formula, system, functional, remark, result
amorphous Si₃N₄ surface with 4.3 NH₂ nm⁻² and 4.3 NH nm⁻², "reaction RuO4 → RuO4* (in which the surface's Si-N bond parts) at a full inhibitor layer of methanesulfonic acid (bound by MeSO3H + NH2* → CH3SO3* + NH3; 3.4 per nm²), less one molecule per cell,, 10 Pa gas pressure, 1.16 nm² cell", transition-state theory on optB88-vdW//r2SCAN+rVV10, "not checked against measurements; a structure isn't fully relaxed; from a constrained structure, not a true saddle; its edge-sharing tetrahedra may be unusually reactive; one patch of a glass that a learned potential made; the final products' energy is unknown; the slab has a lower form; with estimated vibrations", "log10 of the net rate per site in s⁻¹ at 150 °C, for this reaction in the absence of competing ones -34.2; log10 of the net rate per site in s⁻¹ at 250 °C, for this reaction in the absence of competing ones -27.5; log10 of the net rate per site in s⁻¹ at 350 °C, for this reaction in the absence of competing ones -22.9"
amorphous InGaZnO₄ cooled from the melt at 270 K/ps, "In atom (bonded to 5 O; 2.72 Å from the defect) at interstitial H (charge -1; as a hydroxyl; nearest metals Ga at 2.5 Å, Ga at 2.6 Å, Zn at 2.6 Å, In at 2.7 Å and Ga at 2.8 Å)", r²SCAN, "not checked against measurements; a learned potential made the glass; it may ionize in a larger cell; metals trap two of the electrons, and in HSE06 such forms are almost never as stable as charge +1; includes a lasting rearrangement of the glass; without the cell's charged background, about 0.2 eV higher per unit of positive charge; with the core hole its sign may differ", initial-state chemical shift of the In 1s binding energy from its mean in the defect-free film 0.17 eV; initial-state In 1s core-level binding energy shift relative to the same atom in the defect-free structure 0.13 eV
the gas-phase dissociative ionization e⁻ + FSO3H → HOSFO + O⁺ + 2 e⁻, parent molecule: fluorosulfonic acid, r2SCAN-D4//ωB97X-D3(BJ), not checked against measurements, thermochemical threshold at 0 K 18.14 eV
amorphous HfO2 on amorphous In2O3, O atom (bonded to 3 Hf at 1.95 to 2.63 Å; 1.7 Å into the amorphous HfO2 from the interface) in a stack, HSE06 ΔSCF, atoms' shifts narrowly missed their lab check; one small model of the interface; includes this model's interface dipole, O 1s core-level shift with respect to the mean binding energy in the a-In₂O₃ interior -0.47 eV